Computed values

1. 2-atom Sb cluster on the Ag(111) surface, lowest in energy among the flat-lying isomers: r2SCAN+rVV10 minimum Sb–Sb distance within the cluster 2.84 Å, min. distance to a surface silver atom 2.75 Å, net atomic charge summed over the cluster, Bader method 0.08 e, net Hirshfeld spin moment of the cluster 0.0 μ_B, adhesion energy relative to the free cluster frozen in its supported geometry (positive = bound) 3.58 eV